DFT results

baddeleyite (ZrO2), F substitutional on O (F_O), charge 0, spin 1/2, on the O site with 3 Zr at a mean 2.09 Å, about C1 symmetry, nucleus: Zr with 6 O at 2.09 to 2.29 Å and 1 F at 2.22 Å, with the most spin by r2SCAN on HSE06 geometries (remark: hardly checked against measurements for such a metal; the orbital term is left out, and may be large; the isotropic part lacks core polarization; in a test radical the isotropic part was over 25% off the all-electron value) → axial ⁹¹Zr hyperfine coupling b (A∥ = a + 2b) -8.50 MHz